Calculated properties

With r2SCAN+rVV10, we obtain for stannite Ag2ZnSnS4(001) deposited on hexagonal WSe2(0001) an interface separation energy of 0.373 J m-2, a shortest distance across the interface of 2.77 Å and an interface dipole Δ of 0.459 eV.
Calculations on orthorhombic MoO3(100) grown on tetragonal AlInP2(100) [zincblende (110)] with r2SCAN+rVV10 with HSE06 band edges yield a VBM of MoO3 relative to AlInP2 of -2.63 eV and a CBM of MoO3 relative to AlInP2 of -1.61 eV.
Calculations on orthorhombic Ba2ZnSb2(011) deposited on orthorhombic Ca2SnO4(010) with r2SCAN+rVV10 yield an interface separation energy of 1.21 J m-2, a shortest distance across the interface of 1.95 Å and an interface dipole Δ of -1.02 eV.
With r2SCAN+rVV10, we obtain for orthorhombic PtSi(101) deposited on tetragonal YSi2(103) an interface separation energy of 2.26 J m-2, a shortest distance across the interface of 2.27 Å and a contact potential difference of 0.714 eV.
With HSE06 + SOC, we obtain for SiGe (Ge fraction 0.15625)/Ge grown on Si0.75Ge0.25(001) a CBM of Ge relative to Si0.84375Ge0.15625 of 0.420 eV, a VBM of Si0.84375Ge0.15625 relative to Ge of -0.846 eV, a calculated band gap E_g of Si0.84375Ge0.15625 of 1.01 eV and a calculated band gap E_g of Ge of 0.583 eV.
Calculations on CdSeTe (Te fraction 0.875)/ZnCdTe (Zn fraction 0.625) grown on Zn0.625Cd0.375Te(110) with HSE06 + SOC yield a CBM of Zn0.625Cd0.375Te relative to CdSe0.125Te0.875 of 0.406 eV, a VBM of CdSe0.125Te0.875 relative to Zn0.625Cd0.375Te of 0.102 eV, a calculated band gap E_g of CdSe0.125Te0.875 of 1.11 eV and a calculated band gap E_g of Zn0.625Cd0.375Te of 1.62 eV.
With r2SCAN+rVV10 with HSE06 band edges, we obtain for fluorite CaF2(110) grown on cubic MgSe2(110) a VBM of CaF2 relative to MgSe2 of -5.31 eV and a CBM of CaF2 relative to MgSe2 of 1.52 eV.
Calculations on the Yb/Si(100) interface with r2SCAN with HSE06 band edges yield an electron barrier height of 0.0839 eV and a hole barrier height of 1.04 eV. Experimentally, Yb on Si (amorphous, a-Si:H) has a Schottky barrier for holes of 0.98 eV (film, hydrogenated amorphous Si, p-type, no intentional insulating layer, dark I-V).
Calculations on fcc Al(111) deposited on trigonal MgO2H2(0001) with r2SCAN+rVV10 yield a shortest distance across the interface of 2.63 Å and an interface dipole Δ of 0.492 eV.
Calculations on orthorhombic Sc2Se3(001) deposited on cubic Si(110) with r2SCAN+rVV10 yield an interface separation energy of 1.40 J m-2, a shortest distance across the interface of 2.38 Å and an interface dipole Δ of -0.789 eV.
Calculations on 1L-GaS/1L-GaSe with r2SCAN+rVV10 with HSE06 band edges yield a CBM of GaS relative to GaSe of -0.189 eV.
With r2SCAN+rVV10, we obtain for Pnma BaCl2(001) on Pnma BaSi2O5(100) an interface separation energy of 0.838 J m-2, a shortest distance across the interface of 2.66 Å and an interface dipole Δ of 1.26 eV.
Calculations on tetragonal SrMoO4(112) grown on monoclinic YNbO4(010) with r2SCAN+rVV10 with HSE06 band edges yield a VBM of SrMoO4 relative to YNbO4 of -0.269 eV and a CBM of SrMoO4 relative to YNbO4 of -0.271 eV.
Calculations on cubic SrO(100) deposited on CdSb-type ZnAs(100) with r2SCAN+rVV10 yield an interface separation energy of 0.444 J m-2, a shortest distance across the interface of 1.96 Å and an interface dipole Δ of -2.23 eV.
With r2SCAN+rVV10 with HSE06 band edges, we obtain for antifluorite Mg2Si(111) grown on trigonal La2O3(0001) a VBM of Mg2Si relative to La2O3 of 3.37 eV and a CBM of Mg2Si relative to La2O3 of -1.36 eV.
With r2SCAN+rVV10, we obtain for trigonal Co2AlSi2(11-20) deposited on monoclinic Y2S3(10-1) (remark: this method failed a lab check: work of separation) an interface separation energy of 0.908 J m-2.
Calculations on cubic Si(100) deposited on tetragonal BiOCl(001) with r2SCAN+rVV10 yield an interface separation energy of 0.307 J m-2, a shortest distance across the interface of 2.63 Å and an interface dipole Δ of 0.823 eV.
With r2SCAN+rVV10 with HSE06 band edges, we obtain for cubic BaS(100) grown on tetragonal Rb2CaH4(001) a VBM of BaS relative to Rb2CaH4 of 0.557 eV and a CBM of BaS relative to Rb2CaH4 of -0.805 eV.
Calculations on TaV5C4 in #12 with DFT (r2SCAN) yield a magnetic moment of 0.00 μB per atom.
Calculations on tetragonal ZrH2(101) deposited on rhombohedral InF3(01-12) with r2SCAN+rVV10 yield a shortest distance across the interface of 2.13 Å and an interface dipole Δ of -0.315 eV.
With r2SCAN+rVV10 with HSE06 band edges, we obtain for hexagonal AlN(0001)B grown on hexagonal MoS2(0001), fit 2 a VBM of AlN relative to MoS2 of -0.926 eV and a CBM of AlN relative to MoS2 of 3.27 eV.
Calculations on rock-salt MgO(100) grown on rhombohedral CdCN2(11-20) with r2SCAN+rVV10 with HSE06 band edges yield a VBM of MgO relative to CdCN2 of -1.09 eV and a CBM of MgO relative to CdCN2 of 2.01 eV.
With r2SCAN+rVV10, we obtain for tetragonal Zr2Si(001) deposited on cubic CaO(100) (remark: this method failed a lab check: work of separation) an interface separation energy of 1.22 J m-2.
With r2SCAN+rVV10 with HSE06 band edges, we obtain for cubic MgS(100) with a cubic Ir(100) overlayer (remark: this method failed a lab check: a barrier's change between two metals on one substrate) an electron barrier height of 1.21 eV and a hole barrier height of 2.62 eV.
Calculations on cubic ZnS(110) with a tetragonal Sn(110) overlayer with r2SCAN+rVV10 with HSE06 band edges (remark: this method failed a lab check: a barrier's change between two metals on one substrate) yield an electron barrier height of 1.71 eV and a hole barrier height of 1.69 eV.
With r2SCAN+rVV10, we obtain for cubic CsF(100) deposited on rhombohedral LiRhO2(10-14) an interface separation energy of 0.779 J m-2, a shortest distance across the interface of 2.06 Å and an interface dipole Δ of -2.25 eV.
With r2SCAN+rVV10, we obtain for rhombohedral Al2O3(01-12) deposited on monoclinic ScTaO4(010) an interface separation energy of 2.40 J m-2, a shortest distance across the interface of 1.88 Å and an interface dipole Δ of 0.706 eV.
Calculations on the Ga/Ge(110) interface with DFT (r2SCAN) yield a γ_int of 0.569 J m-2.
With r2SCAN+rVV10, we obtain for Y6C2N in #12 a G-modulus of 32 GPa and a modulus of elasticity in tension of 83 GPa.
Calculations on hexagonal WSe2(0001) with a tetragonal TaO2(100) overlayer with r2SCAN+rVV10 with HSE06 band edges (remark: this method failed a lab check: a barrier's change between two metals on one substrate) yield an electron barrier height of 0.494 eV and a hole barrier height of 0.921 eV.
With r2SCAN+rVV10 with HSE06 band edges, we obtain for cubic SrO(100) with a cubic LaCd(100) overlayer (remark: this method failed a lab check: a barrier's change between two metals on one substrate) an electron barrier height of 1.69 eV and a hole barrier height of 3.08 eV.
With r2SCAN+rVV10, we obtain for P41212 SiO2(101) on P63/mmc GaS(0001) an interface separation energy of 0.502 J m-2, a shortest distance across the interface of 1.90 Å and an interface dipole Δ of 1.37 eV.